Computed values

Compound  Case  Theory  Remark  Result
2×1-reconstructed Si(100) with both atoms of each dimer terminated by one Cl apiece  reaction Cl* + Hf(NEtMe)4 → NEtMe* + HfCl(NEtMe)3 (Hf(NEtMe)4 = tetrakis(ethylmethylamido)hafnium), 1.18 nm² supercell  r2SCAN+rVV10  not checked against measurements  energy of the separated products relative to the separated reactants -0.81 eV; ΔE, separated reactants → separated products, annealed surface -0.93 eV
bare amorphous HfO2  reaction Ru(tmm)(CO)3 → Ru(tmm)(CO)2* + CO (Ru(tmm)(CO)3 = tricarbonyl(trimethylenemethane)ruthenium) at a full inhibitor layer of butanethiol (bound by BuSH → C4H9S* + H*; 0.8 per nm²), 1.19 nm² cell, gas at 10 Pa  transition-state theory on r2SCAN+rVV10  not checked against measurements; from a constrained structure, not a true saddle; one patch of a glass that a learned potential made; with estimated vibrations  log10 of the forward prefactor in s⁻¹ at 250 °C, with the adsorbed state as the initial state 12.2; log10 of the forward rate constant from the adsorbed state (s⁻¹) at 250 °C -7.5
pristine Cu(111)  reaction Si(NCO)4 → Si(NCO)3* + NCO* at a full inhibitor layer of butanethiol (bound by BuSH → C4H9S* + ½ H2; 6.1 per nm²), surface cell area 1.48 nm², p = 10 Pa  transition-state theory on rev-vdW-DF2//r2SCAN+rVV10  not checked against measurements; from a constrained structure, not a true saddle; includes a rearrangement of the surface; the inhibitors move aside, over an unknown barrier; with estimated vibrations  log10 of the forward rate constant from the adsorbed state (s⁻¹) at 250 °C -45.4
a-SiO₂ with a surface OH coverage of 4.1 per nm²  dicarbonyl(cyclopentadienyl)(ethyl)ruthenium adsorbed on a full inhibitor layer of acetic acid (bound by AcOH + OH* → C2H3O2* + H2O; 3.4 per nm²), less one molecule per cell,, 1.45 nm² supercell  transition-state theory on optB88-vdW//r2SCAN+rVV10  not checked against measurements; one patch of a glass that a learned potential made; the slab has a lower form; with estimated vibrations  Arrhenius activation energy of molecular desorption at 250 °C 0.80 eV; log10 of the rate constant for non-dissociative desorption in s⁻¹ at 150 °C 8.4; log10 of the rate constant for non-dissociative desorption in s⁻¹ at 250 °C 10.2; log10 of the rate constant for non-dissociative desorption in s⁻¹ at 350 °C 11.5
bare Ru(0001)  tris(tert-butoxy)(hydroxy)silane adsorbed on a full inhibitor layer of butanethiol (bound by BuSH → C4H9S* + ½ H2; 5.7 per nm²), 1.57 nm² cell, gas at 10 Pa  transition-state theory on optB88-vdW//r2SCAN+rVV10  not checked against measurements; with estimated vibrations  log10(θ) at adsorption-desorption equilibrium for the intact molecule, 250 °C, reactions ignored -7.2
pristine W(110)  AlCl3 adsorbed on a full inhibitor layer of butanethiol (bound by BuSH → C4H9S* + ½ H2; 6.1 per nm²), surface cell area 1.48 nm², p = 10 Pa  transition-state theory on rev-vdW-DF2//r2SCAN+rVV10  not checked against measurements; with estimated vibrations  log10(θ) at adsorption-desorption equilibrium for the intact molecule, 250 °C, reactions ignored -9.4
2×1-reconstructed Ge(100) with both atoms of each dimer terminated by one H apiece  reaction PH2(tBu) → PH2* + tBu* (PH2(tBu) = (tert-butyl)phosphine), surface cell area 1.28 nm², p = 10 Pa  transition-state theory on rev-vdW-DF2//r2SCAN+rVV10  this method missed its lab check on sticking probabilities; a higher saddle may lie on the way; a lower path may exist; with estimated vibrations  log10 of the net turnover frequency in s⁻¹ at 150 °C, neglecting competing reactions -34.3; log10 of the net turnover frequency in s⁻¹ at 250 °C, neglecting competing reactions -27.8; log10 of the net turnover frequency in s⁻¹ at 350 °C, neglecting competing reactions -23.4; log10 of the net turnover frequency in s⁻¹ at 450 °C, neglecting competing reactions -20.6
bare TiN(100)  tris(methylcyclopentadienyl)yttrium adsorbed, 1.16 nm² cell  r2SCAN+rVV10  -  adsorption-induced change in cell dipole moment, positive with the positive end outward 0.23 e Å; adsorption-induced change in work function, ΔW -0.38 eV; zero-point energy correction to the adsorption energy 0.00 eV; harmonic adsorption entropy at 250 °C and 1 bar -193 J/(mol K)
bare cubic TaN(100), distorted  reaction BuSH → SH* + C4H9* (BuSH = butanethiol), surface cell area 1.54 nm², p = 10 Pa  transition-state theory on rev-vdW-DF2//r2SCAN+rVV10  this method missed its lab check on sticking probabilities; a structure isn't fully relaxed; its electronic state is in doubt; the ideal slab's distortion is peculiar to this cell; with estimated vibrations  log10 of the net turnover frequency in s⁻¹ at 150 °C, neglecting competing reactions 3.3; log10 of the net turnover frequency in s⁻¹ at 250 °C, neglecting competing reactions 2.8; log10 of the net turnover frequency in s⁻¹ at 350 °C, neglecting competing reactions 2.3; log10 of the net turnover frequency in s⁻¹ at 450 °C, neglecting competing reactions 1.9
(2×1)-O/Mo(110) with 1/2 ML of O at 3-fold sites  MoCl5 adsorbed on a full inhibitor layer of butanethiol (bound by BuSH → C4H9S* + ½ H2; 5.0 per nm²), surface cell area 1.82 nm², p = 10 Pa  transition-state theory on optB88-vdW//r2SCAN+rVV10  not checked against measurements; each molecule is taken to wait as the bound ion; the adsorbed precursor is ionized, so this holds only at about one per cell; with estimated vibrations  log10(θ) at adsorption-desorption equilibrium for the intact molecule, 400 °C, reactions ignored -2.2